{"formula": "transition state of the gas-phase ligand exchange PtH2(MeCp)(CH3) + AlH3 → PtH3(MeCp) + AlH2(CH3)", "case": "step 2 of the 2-step singlet mechanism", "xc": "ωB97X-D3(BJ)", "Al-C bond distance (bond that forms during the reaction) [Å]": 2.08, "MBO of the Al–C bond that forms in the reaction": 0.72}
{"formula": "protolytic elimination of C2H6 from Al(C2H5)2I + HI to form Al(C2H5)I2 in the gas phase", "xc": "ωB97X-D3(BJ)", "first reactant's reacting Al–C bond length [Å]": 1.95, "BO_Mayer(Al–C) of the reacting bond in reactant 1": 1.06, "Al partial charge in the first reactant (Hirshfeld scheme) [e]": 0.51, "r(H-I) for the reacting bond of reactant 2 [Å]": 1.61, "BO_Mayer(H–I) of the reacting bond in reactant 2": 0.99}
{"formula": "gaseous AlMe2(NC4H8)⁺", "case": "doublet, cation of: dimethyl(pyrrolidino)aluminium", "xc": "ωB97X-D3(BJ)", "Al–C distance (center to ligand) [Å]": 1.921, "internuclear separation R(Al–N) [Å]": 1.948, "∠C–Al–C [degrees]": 140, "C-Al-N bond angle [degrees]": 110}
{"formula": "the transition state of the gas-phase ligand exchange Pt(CH3)2(CO)2 + AlH3 → PtH(CH3)(CO)2 + AlH2(CH3)", "case": "singlet path", "xc": "ωB97X-D3(BJ)", "length of the developing aluminum–carbon bond [Å]": 2.39, "Mayer bond order of the developing aluminum–carbon bond": 0.30}
{"formula": "an intermediate of the gas-phase ligand exchange TaH3Cp2 + AlCl3 → TaH3CpCl + AlCpCl2", "case": "singlet, with both the old and the new bonds", "xc": "ωB97X-D3(BJ)", "Al-C bond distance (bond that forms during the reaction) [Å]": 2.42, "MBO of the Al–C bond that forms in the reaction": 0.67}